Simulation summary

formula  symmetry  case  functional  computed band gap [eV]
LiCd2GaS4  I-42m  +3% biaxial strain in the (001) plane  HSE03  2.78
PbAl₂S₄  I422  -  HISS  3.44